Simulation summary

TiN(111), with a full layer of O in the places of the next N, and H on one O in three, carrying the product of Mo(CO)6 → Mo(CO)5* + CO, H2 adsorbed, simulation cell cross-section 0.93 nm² | transition-state theory on optB88-vdW//r2SCAN+rVV10 (remark: not checked against measurements; the precursor's own reaction is doubtful) | Arrhenius activation energy of molecular desorption (250 °C) 0.05 eV | log10 of the rate constant of molecular desorption in s⁻¹ (150 °C) 12.6 | log10 of the rate constant of molecular desorption in s⁻¹ (250 °C) 12.7 | log10 of the rate constant of molecular desorption in s⁻¹ (350 °C) 12.8 | log10 of the rate constant of molecular desorption in s⁻¹ (450 °C) 12.8
clean tungsten (110) surface, MoCl5 adsorbed on a full inhibitor layer of acetylacetone (enol) (bound by Hacac → C5H7O2* + ½ H2; 2.7 per nm²), less one molecule per cell,, simulation cell cross-section 1.48 nm² | transition-state theory on r2SCAN+rVV10 (remark: not checked against measurements; with estimated vibrations) | Arrhenius activation energy of molecular desorption (400 °C) 6.68 eV | log10 of the prefactor of molecular desorption in s⁻¹ (400 °C) 18.7 | log10 of the rate constant of molecular desorption in s⁻¹ (250 °C) -45.7 | log10 of the rate constant of molecular desorption in s⁻¹ (400 °C) -31.4 | log10 of the rate constant of molecular desorption in s⁻¹ (550 °C) -22.3
α-cristobalite SiO₂(101) surface with a single-silanol density of 4.9 nm⁻², HfCl4 adsorbed, simulation cell cross-section 1.63 nm² | transition-state theory on rev-vdW-DF2//r2SCAN+rVV10 (remark: not checked against measurements) | Arrhenius activation energy of molecular desorption (250 °C) 0.83 eV | log10 of the rate constant of molecular desorption in s⁻¹ (150 °C) 7.9 | log10 of the rate constant of molecular desorption in s⁻¹ (250 °C) 9.9 | log10 of the rate constant of molecular desorption in s⁻¹ (350 °C) 11.1 | log10 of the rate constant of molecular desorption in s⁻¹ (450 °C) 12.0
amorphous Si3N4 with 4.3 NH2 and 4.3 NH per nm², tetrakis(ethylmethylamido)hafnium adsorbed on a full inhibitor layer of acetic acid (bound by AcOH + NH2* → C2H3O2* + NH3; 4.3 per nm²), less one molecule per cell,, 1.16 nm² cell | transition-state theory on r2SCAN+rVV10 (remark: not checked against measurements; crowded by its periodic images; one patch of a glass that a learned potential made; the slab has a lower form; with estimated vibrations) | Arrhenius activation energy of molecular desorption (250 °C) 1.15 eV | log10 of the prefactor of molecular desorption in s⁻¹ (250 °C) 22.3 | log10 of the rate constant of molecular desorption in s⁻¹ (150 °C) 8.5 | log10 of the rate constant of molecular desorption in s⁻¹ (250 °C) 11.2 | log10 of the rate constant of molecular desorption in s⁻¹ (350 °C) 12.9
clean copper (111) surface, bis(ethylcyclopentadienyl)ruthenium adsorbed on a full inhibitor layer of methanesulfonic acid (bound by MeSO3H → CH3SO3* + ½ H2; 5.4 per nm²), less one molecule per cell,, simulation cell cross-section 1.48 nm² | transition-state theory on optB88-vdW//r2SCAN+rVV10 (remark: not checked against measurements; the reference layer relaxed to a lower form; with estimated vibrations) | Arrhenius activation energy of molecular desorption (250 °C) 0.90 eV | log10 of the rate constant of molecular desorption in s⁻¹ (150 °C) 7.5 | log10 of the rate constant of molecular desorption in s⁻¹ (250 °C) 9.6 | log10 of the rate constant of molecular desorption in s⁻¹ (350 °C) 11.0
amorphous Al₂O₃ with 7.2×10¹⁴ OH/cm², MoO2Cl2 adsorbed on a full inhibitor layer of phenol (bound by phenol + OH* → C6H5O* + H2O; 3.6 per nm²), less one molecule per cell,, simulation cell cross-section 1.11 nm² | transition-state theory on rev-vdW-DF2//r2SCAN+rVV10 (remark: not checked against measurements; one patch of a glass that a learned potential made; the slab has a lower form; with estimated vibrations) | Arrhenius activation energy of molecular desorption (400 °C) 1.02 eV | log10 of the rate constant of molecular desorption in s⁻¹ (250 °C) 8.1 | log10 of the rate constant of molecular desorption in s⁻¹ (400 °C) 10.4 | log10 of the rate constant of molecular desorption in s⁻¹ (550 °C) 11.7
clean ruthenium (0001) surface, acetone adsorbed, simulation cell cross-section 1.01 nm² | transition-state theory on optB88-vdW//r2SCAN+rVV10 (remark: not checked against measurements) | Arrhenius activation energy of molecular desorption (250 °C) 1.01 eV | log10 of the rate constant of molecular desorption in s⁻¹ (150 °C) 6.6 | log10 of the rate constant of molecular desorption in s⁻¹ (250 °C) 8.9 | log10 of the rate constant of molecular desorption in s⁻¹ (350 °C) 10.4 | log10 of the rate constant of molecular desorption in s⁻¹ (450 °C) 11.5
amorphous HfO₂ with 6.7×10¹⁴ OH/cm², benzoic acid adsorbed, simulation cell cross-section 1.19 nm² | transition-state theory on r2SCAN+rVV10 (remark: not checked against measurements; one patch of a glass that a learned potential made) | Arrhenius activation energy of molecular desorption (250 °C) 1.69 eV | log10 of the prefactor of molecular desorption in s⁻¹ (250 °C) 18.6 | log10 of the rate constant of molecular desorption in s⁻¹ (150 °C) -1.5 | log10 of the rate constant of molecular desorption in s⁻¹ (250 °C) 2.3 | log10 of the rate constant of molecular desorption in s⁻¹ (350 °C) 4.9 | log10 of the rate constant of molecular desorption in s⁻¹ (450 °C) 6.8
clean molybdenum (110) surface, MoO2Cl2 adsorbed on a full inhibitor layer of methanethiol (bound by MeSH → CH3S* + ½ H2; 7.8 per nm²), less one molecule per cell,, simulation cell cross-section 1.54 nm² | transition-state theory on r2SCAN+rVV10 (remark: not checked against measurements; the inhibitors move aside, over an unknown barrier; with estimated vibrations) | Arrhenius activation energy of molecular desorption (400 °C) 2.52 eV | log10 of the prefactor of molecular desorption in s⁻¹ (400 °C) 18.2 | log10 of the rate constant of molecular desorption in s⁻¹ (250 °C) -6.1 | log10 of the rate constant of molecular desorption in s⁻¹ (400 °C) -0.7 | log10 of the rate constant of molecular desorption in s⁻¹ (550 °C) 2.7
clean C54-TiSi₂(001), bis(acetylacetonato)dioxomolybdenum adsorbed, simulation cell cross-section 1.57 nm² | transition-state theory on r2SCAN+rVV10 (remark: not checked against measurements; includes a rearrangement of the surface; the slab has a lower form) | Arrhenius activation energy of molecular desorption (250 °C) 4.72 eV | log10 of the prefactor of molecular desorption in s⁻¹ (250 °C) 22.4 | log10 of the rate constant of molecular desorption in s⁻¹ (150 °C) -33.8 | log10 of the rate constant of molecular desorption in s⁻¹ (250 °C) -23.1 | log10 of the rate constant of molecular desorption in s⁻¹ (350 °C) -15.8 | log10 of the rate constant of molecular desorption in s⁻¹ (450 °C) -10.6
clean p(2×2)-reconstructed Si₀.₅Ge₀.₅(100) surface with asymmetric dimers, SiH2Cl2 adsorbed, simulation cell cross-section 1.22 nm² | transition-state theory on HSE06-D3(BJ)//r2SCAN+rVV10 (remark: not checked against measurements; a lower, reacted state exists; one random arrangement of the alloy) | Arrhenius activation energy of molecular desorption (250 °C) 0.52 eV | log10 of the rate constant of molecular desorption in s⁻¹ (150 °C) 9.5 | log10 of the rate constant of molecular desorption in s⁻¹ (250 °C) 10.7 | log10 of the rate constant of molecular desorption in s⁻¹ (350 °C) 11.5 | log10 of the rate constant of molecular desorption in s⁻¹ (450 °C) 12.0
amorphous TiO₂ with 4.1×10¹⁴ OH/cm², tricarbonyl(trimethylenemethane)ruthenium adsorbed on a full inhibitor layer of butylphosphonic acid (bound by BuPO3H2 + OH* → PC4H10O3* + H2O; 3.4 per nm²), simulation cell cross-section 1.46 nm² | transition-state theory on rev-vdW-DF2//r2SCAN+rVV10 (remark: not checked against measurements; one patch of a glass that a learned potential made; with estimated vibrations) | Arrhenius activation energy of molecular desorption (250 °C) 0.54 eV | log10 of the rate constant of molecular desorption in s⁻¹ (150 °C) 11.2 | log10 of the rate constant of molecular desorption in s⁻¹ (250 °C) 12.4
OH-covered Cu₂O(100) (5.6 bridging OH per nm²), a model for native Cu oxide, butanethiol adsorbed, simulation cell cross-section 1.43 nm² | transition-state theory on HSE06-D3(BJ)//r2SCAN+rVV10 (remark: not checked against measurements) | Arrhenius activation energy of molecular desorption (250 °C) 0.76 eV | log10 of the rate constant of molecular desorption in s⁻¹ (150 °C) 8.2 | log10 of the rate constant of molecular desorption in s⁻¹ (250 °C) 10.0 | log10 of the rate constant of molecular desorption in s⁻¹ (350 °C) 11.2 | log10 of the rate constant of molecular desorption in s⁻¹ (450 °C) 12.0